electron-impact cracking of AsFCl2 gas to AsFCl⁺ + Cl + 2e⁻ by ωB97M-V//ωB97X-D3(BJ) (remark: not checked against measurements) → thermochemical threshold energy at 0 K 12.08 eV
1/2[1 -1 1](1 1 0) antiphase boundary in CsCl-type ScAl by RPBE (remark: not checked against measurements) → antiphase boundary energy 0.316 J/m²
Ru on the Co site at the Σ11 (113)[1-10] symmetric tilt grain boundary in fluorite CoSi2, area per solute atom of 0.94 nm² by r²SCAN (remark: not checked against measurements; the host has moments that may be an artifact; the fracture surfaces are metastable) → Rice-Wang change in the work of separation per solute atom (negative if embrittling) (solute at its most stable site on either fracture surface) 0.35 eV, change in the work of separation per area (solute at its most stable site on either fracture surface) 0.06 J/m², free-surface segregation energy from a substitutional site in bulk CoSi2 (negative if bound) (solute at its most stable site on either fracture surface) -1.12 eV
H loss from SiHOH* to give SiOH* and H* on the Si-terminated (10-11) facet of hexagonal-phase MoSi2 by RPBE//rev-vdW-DF2 (remark: the saddle has no imaginary mode on a rigid slab) → activation barrier from the adsorbed reactant 0.13 eV
H-covered AlN(0001) surface with (2×2) periodicity and N adatoms, reaction SiH4(g) + H* → SiH3* + H2(g) (exchange with a surface group; the molecule's H atom bonds to the surface group's H atom, and the rest of the molecule stays on the surface) at a surface N adatom, 1.00 nm² simulation cell by transition-state theory on HSE06-D3(BJ)//r2SCAN+rVV10 (remark: not checked against measurements) → log10 of the rate of crossing the barrier in s⁻¹ (from the gas at 1 Torr, per free site, 1100 °C) -5.5, log10 of the rate of crossing the barrier in s⁻¹ (from the gas at 1 Torr, per free site, 1350 °C) -4.0, log10 of the rate of crossing the barrier in s⁻¹ (from the gas at 1 Torr, per free site, 1600 °C) -3.0
corundum (aluminum oxide), carbon–hafnium complex (C(O)–Hf(Al)), charge -1, C1 symmetry, atom: the defect's C, with 3 Al and 1 Hf as neighbours by r²SCAN → single-atom (Einstein) wavenumber (stiffest axis, with all other atoms held) 1000 cm-1, single-atom (Einstein) wavenumber (middle axis, with all other atoms held) 848 cm-1, single-atom (Einstein) wavenumber (softest axis, with all other atoms held) 609 cm-1
diamond cubic silicon, germanium–vacancy complex (Ge(Si)–Vac(Si)), overall spin moment 1 μB when the defect charge is -1, 0 μB when it is -2, metastable arrangement when it is -1 by DD-r2SCAN (remark: such values missed their lab check) → relaxation energy (charge -1, from the geometry of charge -2) 0.28 eV, relaxation energy (charge -2, from the geometry of charge -1) 0.32 eV
the reaction Rh(acac)(cod)(g) + 11 NH3(g) → Rh(s) + 11 HCN(g) + 2 CO(g) + 41/2 H2(g), acac: acetylacetonate, cod: 1,5-cyclooctadiene by r2SCAN+rVV10//rev-vdW-DF2 (remark: this method missed its lab check, putting depositions too far uphill) → electronic reaction energy 30.43 eV, reaction free energy with each gas at 1 bar (200 °C) 11.46 eV, reaction free energy with each gas at 1 bar (300 °C) 8.52 eV, reaction free energy with each gas at 1 bar (400 °C) 5.53 eV
CO-precovered Ru(0001) (9.8 CO per nm²) with adsorbed CHOH, periodic surface cell of 1.02 square nanometres by r2SCAN+rVV10//rev-vdW-DF2 (remark: the same calculation in rev-vdW-DF2 missed its lab check on clean surfaces) → formation energy (against CH4(g), H2O(g) and H2(g)) 0.97 eV
the reaction Mo((CH3)3CN)* → MoN* + CH3C(CH3)CH3* on Mo/N-terminated β-Mo2N(001) by harmonic transition-state theory on rev-vdW-DF2 (remark: this method missed its lab check on barriers; the barrier may be too low, as DFT didn't follow the whole path) → log10 of the backward rate constant in s⁻¹ (300 °C, per site at unit coverages) 0.2
monoclinic hafnia, chromium atom occupying a hafnium lattice site, charge -1, spin 3/2, about C1 symmetry, nucleus: O with 1 Cr at 2.04 Å and 2 Hf at 2.05 to 2.12 Å, 2.04 Å from the atom with the most spin by r2SCAN on HSE06 geometries (remark: in a test radical the isotropic part was over 25% off the all-electron value) → isotropic ¹⁷O hyperfine coupling a 1.71 MHz, axial ¹⁷O hyperfine coupling b (A∥ = a + 2b) 1.17 MHz
L10 PdCd, r2SCAN-relaxed structure by r2SCAN + SOC → ballistic conductance per area (across the (001) plane) 0.814 ×10¹⁵ S/m², ballistic conductance per area (across the (100) plane) 0.604 ×10¹⁵ S/m², ballistic conductance per area (across the (110) plane) 0.515 ×10¹⁵ S/m², ballistic conductance per area (across the (101) plane) 0.633 ×10¹⁵ S/m², ballistic conductance per area (across the (111) plane) 0.611 ×10¹⁵ S/m²